First-principles data

formula; symmetry; system; functional; remark; shortest distance from Mo to its first shell of neighbours [Å]; longest distance from Mo to its first shell of neighbours [Å]
ordered W0.25Mo0.75; #10; -; r²SCAN; -; 2.729; 2.741
wolframite-type MnMoO4; -; -2.25% biaxial strain in the (001) plane; r²SCAN; doubtful; 1.793; 2.147
NbW2Mo4; #12; -; r²SCAN; -; 2.709; 2.800
V7Mo2; #12; -; r²SCAN; -; 2.577; 2.631
Mo5Ni2; #12; -; r²SCAN; -; 2.587; 2.967